PBE+D3(BJ) predicts that indium monosulfide in P6₃/mmc (remark: doubtful) has a static dielectric constant of 9.6.